Computed values

C3 Si1 Ta1 Ti5 (P3m1)
functional: PBEsol+DMFT
max. long-lived d moment (PM state): 0.415 Bohr magnetons
maximum short-time (τ = 0) d-shell moment: 1.689 Bohr magnetons
quasiparticle mass enhancement 1/Z: 1.212

Ta2MoO6 (P-31m)
functional: vdW-DF2
enthalpy of formation: -2.7 eV/atom

Al3 Ir8 Mg4 Si1 (Pm-3m)
functional: PBEsol
longitudinal sound speed in the polycrystalline material: 5.271 km s⁻¹
polycrystalline transverse sound velocity: 2.968 km s⁻¹
ΘD (elastic): 411.2 K

As2 Ni1 Sr1 Ta1 (I-4m2)
functional: r2SCAN
remark: without LO-TO splitting
highest phonon wavenumber at q = 0 (without LO–TO splitting): 250 cm^-1

Ti5Co4Al (P4/mmm)
functional: PET-OMat-S (machine-learned potential)
remark: without LO-TO splitting
highest phonon wavenumber at q = 0 (without LO–TO splitting): 315 cm^-1

Mg1 O8 P2 Sn1 (C2/m)
functional: RPA@r²SCAN
enthalpy of formation: -2.4 eV/atom

Cr1 Nb1 O6 Sr2 (C2/m), magnetic moments reversed on every other (010) plane
functional: HSE06
maximum local spin moment: 2.765 Bohr magnetons

B2 Ba1 Pt2 (I4/mmm)
functional: PBEsol
enthalpy of formation: -0.3 eV/atom

Cs2 Cu1 K1 Rb2 Sb2 (R-3m), biaxially strained by +2% in the (10-10) plane, cell otherwise fixed
functional: HSE06
mean nearest-neighbour distance: 3.326 Å
min. K–1NN distance: 3.919 Å
longest K–neighbour distance in the first coordination sphere: 4.409 Å

Cr1 Fe1 V2 (Fm-3m), shear strain of +4.5% between the [110] and [001] directions
functional: WC
mean density of states in a window of roughly ±0.2 eV centred on EF: 0.477 states/eV per atom
average Fermi velocity: 2.738 10⁵ m/s

Cl4 K1 Tl1 (I4_1/a), biaxially strained by +4.5% in the (100) plane, cell otherwise fixed
functional: HSE06
mean nearest-neighbour distance: 2.601 Å
min. Cl–1NN distance: 2.448 Å
longest Cl–neighbour distance in the first coordination sphere: 2.453 Å

F6 Li2 Nb1 (P312)
functional: SCAN
mean density of states in a window of roughly ±0.2 eV centred on EF: 0.818 states/eV per atom

Ca3 Ge5 P6 Sn1 (Cm)
functional: HSE06
remark: doubtful: it includes the strain energy of another functional's geometry
enthalpy of formation: -0.4 eV/atom

titanium(IV) telluride, two-dimensional (2D) nanosheet
functional: r2SCAN
cell parameter a: 3.792 Å
mean nearest-neighbour distance: 2.777 Å
out-of-plane distance between the outermost atoms: 3.416 Å

Pb4 Si3 Sn5 (P3m1), at a pressure of 0.5 GPa
functional: HSE06
calculated band gap: 0.0 eV

Co1 Pd6 Pt1 Si8 (Pm)
functional: PBEsol
volume: 14 Å³ per atom

C1 Ca6 Cl6 Te1 (P4/mmm)
functional: r2SCAN
volume: 27 Å³ per atom

Mg3 Te4 Y1 (Cmmm)
functional: HSE06
mean density of states in a window of roughly ±0.2 eV centred on EF: 0.291 states/eV per atom

WMo2Se2Te4 (P-6m2)
functional: r²SCAN+rVV10
enthalpy of formation: -0.4 eV/atom

Au1 Li4 Mn1 (Cmmm)
functional: PBEsol
remark: not the ground state
calculated density: 5.117 g/cm³
mean nearest-neighbour distance: 2.544 Å
cell parameter a: 4.518 Å
b: 7.681 Å
length of lattice vector c: 5.231 Å
average distance from the Li site to its 12 nearest neighbors: 2.828 Å

Ag1 Al2 Cu1 S3 Te1 (P1), P1 configuration, 50% heteroatomic pairs
functional: PET-OMat-S (machine-learned potential)
enthalpy of formation: -0.6 eV/atom

Ag1 Cu6 Rh1 (Pmm2)
functional: PET-OMat-S (machine-learned potential)
enthalpy of formation: 0.1 eV/atom

Pb5 S3 Sn1 Te3 (P3m1)
functional: B3LYP
calculated Eg (direct): 1.180 eV

As1 F6 Li1 Rb2 (Fm-3m), -1.2% [001] uniaxial strain
functional: HSE06
remark: doubtful
effective mass of electrons: 1.38 m_0

W3MoO12 (I4mm), +1% biaxial strain in the (110) plane
functional: PBEsol
elastic strain energy: 1.780 meV/atom
average in-plane normal stress (+ tensile, − compressive): 2.269 GPa

Fe2 La4 Os1 Rh1 Si8 (Cm), (001) biaxial strain, ε = +1.5%
functional: PET-OMat-S (machine-learned potential)
elastic strain energy: 5.517 meV/atom
average in-plane normal stress (+ tensile, − compressive): 3.107 GPa

alpha-B (R-3m), +2.4% biaxial strain in the (11-20) plane
functional: HSE06
cell parameter a: 4.958 Å
length of lattice vector c: 12.80 Å
calculated density: 2.409 g/cm³
mean nearest-neighbour distance: 1.735 Å
min. B–1NN distance: 1.698 Å
longest B–neighbour distance in the first coordination sphere: 2.061 Å
observed: unstrained B (rhombohedral, R-3m): density = 2.3 g/cm³ (293 K); unstrained B (α-rhombohedral, R-3m): a = 4.91, c = 12.57 Å

As1 S3 Sc3 (Cm)
functional: HSE06
calculated density: 2.480 g/cm³
mean nearest-neighbour distance: 2.429 Å
cell parameter a: 13.76 Å
b: 4.158 Å
length of lattice vector c: 7.248 Å
lattice angle β of the conventional cell: 98.89 °

alpha-molybdenum diboride, +1% [1-100] uniaxial strain, lateral dimensions fixed
functional: r2SCAN
mean density of states in a window of roughly ±0.2 eV centred on EF: 0.481 states/eV per atom
average Fermi velocity: 6.631 10⁵ m/s
elastic strain energy: 1.650 meV/atom
applied uniaxial stress (σ > 0 for tension): 6.006 GPa

Ag1 Ca1 Pb2 (P4/nmm)
functional: r2SCAN
volume: 27 Å³ per atom

N1 O2 Sc1 Zr1 (I2_12_12_1)
functional: HSE06
effective mass of electrons: 0.56 m_0

CsCl-type barium monoselenide
functional: GLLB-SC
calculated Eg (direct): 3.175 eV
observed: BaSe (phase not stated): smallest direct gap = 3.66 eV (2 K, at X)